Simulation summary

[HSE06 on r²SCAN geometries] In-Ga-Zn oxide (amorphous, 3:1:2 metal atomic ratio), O atom (neighbours Zn at 1.92 Å (which has 4 O), Zn at 2.08 Å (4 O), In at 2.17 Å (6 O), In at 2.24 Å (5 O); 1.94 Å from the defect) at an O vacancy (charge +2; the missing O was bonded to 2 In and 1 Zn; nearest metals Zn at 2.0 Å, In at 2.3 Å, In at 2.6 Å, Ga at 3.2 Å and Zn at 3.3 Å) (remark: such values missed their lab check; a learned potential made the glass): ¹⁷O C_Q = 2.56 MHz, η (EFG) = 0.26
[LAK on r²SCAN geometries] reduced-density amorphous InGaZnO4 (ρ = 5.24 g cm⁻³), O atom (bonded to 2 Ga and 1 Zn; 2.94 Å from the defect) at an O vacancy holding one H (charge -1; as H on metal; the missing O was bonded to 2 Ga and 1 Zn; nearest metals Ga at 1.8 Å, Zn at 2.0 Å, Ga at 2.8 Å, Zn at 3.1 Å and Zn at 3.6 Å) (remark: such values missed their lab check; a learned potential made the glass; it may ionize in a larger cell; metals trap two of the electrons, and in HSE06 such forms are almost never as stable as charge +1): ¹⁷O C_Q = -4.60 MHz
[LAK on r²SCAN geometries] In-Ga-Zn oxide (amorphous, 2:3:1 metal atomic ratio), O atom (bonded to 2 In, 1 Ga and 1 Zn; 3.10 Å from the defect) at interstitial H (charge -1; as a hydroxyl; nearest metals Zn at 2.5 Å, Ga at 2.5 Å, Ga at 2.6 Å, Ga at 2.8 Å and Ga at 3.2 Å) (remark: such values missed their lab check; a learned potential made the glass; metals trap two of the electrons, and in HSE06 such forms are almost never as stable as charge +1): ¹⁷O C_Q = -3.08 MHz
[DFT (r2SCAN)] a-In2O3, O atom (bonded to 4 In at 2.05 to 2.42 Å), no defects, quench #1 (remark: such values missed their lab check; a learned potential made the glass): ¹⁷O C_Q = 1.58 MHz, η (EFG) = 0.86
[LAK on r²SCAN geometries] In-Ga-Zn oxide (amorphous, 2:1:1 metal atomic ratio), O atom (bonded to 2 In and 2 Zn; 3.91 Å from the defect) at an O vacancy holding one H (charge +1; as H on metal; the missing O was bonded to 2 In and 1 Ga; nearest metals In at 2.1 Å, In at 2.4 Å, Zn at 2.6 Å, Ga at 2.7 Å and Zn at 3.1 Å) (remark: such values missed their lab check; a learned potential made the glass): ¹⁷O C_Q = -3.62 MHz
[DFT (r2SCAN)] amorphous In-Ga-Zn oxide (In:Ga:Zn = 1:1:2), O atom (bonded to 1 In, 1 Ga and 2 Zn; 3.59 Å from the defect) at interstitial H (charge -1; as H on metal; nearest metals Zn at 1.7 Å, Ga at 1.7 Å, Zn at 2.9 Å, Zn at 3.0 Å and In at 3.3 Å) (remark: such values missed their lab check; a learned potential made the glass; usually not the lowest form at this charge; includes a lasting rearrangement of the glass): ¹⁷O C_Q = -1.55 MHz, η (EFG) = 0.69
[LAK on r²SCAN geometries] In-Ga-Zn oxide (amorphous, 1:3:6 metal atomic ratio), O atom (bonded to 1 In, 1 Ga and 1 Zn; 3.11 Å from the defect) at an O vacancy holding one H (charge +1; as H on metal; the missing O was bonded to 2 In, 1 Ga and 1 Zn; nearest metals In at 1.8 Å, Zn at 2.2 Å, Ga at 2.2 Å, In at 2.5 Å and Zn at 3.4 Å) (remark: such values missed their lab check; a learned potential made the glass; includes a lasting rearrangement of the glass): ¹⁷O C_Q = 4.18 MHz
[DFT (r2SCAN)] In-Ga-Zn oxide (amorphous, 10:1:1 metal atomic ratio), O atom (bonded to 4 In; 2.80 Å from the defect) at an O vacancy holding one H (charge -1; as H on metal; the missing O was bonded to 4 In; nearest metals In at 2.2 Å, In at 2.2 Å, In at 2.2 Å, In at 2.3 Å and In at 3.6 Å) (remark: such values missed their lab check; a learned potential made the glass; it may ionize in a larger cell; metals trap two of the electrons, and in HSE06 such forms are almost never as stable as charge +1): ¹⁷O C_Q = 1.66 MHz, η (EFG) = 0.81
[DFT (r2SCAN)] amorphous GaZnO_x (Ga/Zn = 1/2), O atom (bonded to 1 Ga and 3 Zn; to 4 Zn without the defect; 2.38 Å from the defect) at an O vacancy (charge 0; the missing O was bonded to 2 Ga and 1 Zn; nearest metals Ga at 1.6 Å, Ga at 1.6 Å, Zn at 2.9 Å, Zn at 3.4 Å and Zn at 3.4 Å) (remark: such values missed their lab check; a learned potential made the glass; includes a lasting rearrangement of the glass; the sign means little, as η is near 1): ¹⁷O C_Q = 2.12 MHz, η (EFG) = 0.99
[HSE06 on r²SCAN geometries] In-Ga-Zn oxide (amorphous, 1:3:2 metal atomic ratio), O atom (bonded to 1 In and 2 Ga at 1.84 to 2.11 Å), no defects, quench #1 (remark: such values missed their lab check; a learned potential made the glass): ¹⁷O C_Q = 5.24 MHz
[HSE06 on r²SCAN geometries] In-Ga-Zn oxide (amorphous, 5:1:3 metal atomic ratio), O atom (bonded to 1 In, 1 Ga and 1 Zn; 3.51 Å from the defect) at interstitial H (charge -1; as a hydroxyl; nearest metals Zn at 2.3 Å, Zn at 2.6 Å, Zn at 2.6 Å, In at 2.7 Å and Ga at 3.0 Å) (remark: such values missed their lab check; a learned potential made the glass; it may ionize in a larger cell; metals trap two of the electrons, and in HSE06 such forms are almost never as stable as charge +1): ¹⁷O C_Q = 5.52 MHz
[LAK on r²SCAN geometries] amorphous In-Ga-Zn oxide (In:Ga:Zn = 5:1:6), O atom (bonded to 2 In, 1 Ga and 1 Zn; to 1 In, 1 Ga and 1 Zn without the defect; 3.65 Å from the defect) at an O vacancy holding one H (charge -1; as H on metal; the missing O was bonded to 1 In, 1 Ga and 1 Zn; nearest metals Ga at 1.6 Å, In at 2.2 Å, Zn at 2.9 Å, In at 3.3 Å and In at 3.5 Å) (remark: such values missed their lab check; a learned potential made the glass; it may ionize in a larger cell; metals trap two of the electrons, and in HSE06 such forms are almost never as stable as charge +1): ¹⁷O C_Q = 3.52 MHz